Ba4Au3 (space group R-3m) was studied in PBEsol, where its frequency of the lowest Γ-point optical mode (negative values denote imaginary frequencies) equals 37.71 cm^-1.